When cubic sodium strontium arsenide NaSrAs [F-43m] is calculated with optB88-vdW (remark: doubtful), the hole conductivity effective mass (directional harmonic mean) is 1.156 m_e. We ran BEEF-vdW on the alpha′-Ag3In(111) surface (9.6 Å thick layer) and found that its specific surface energy is 0.6 J m-2.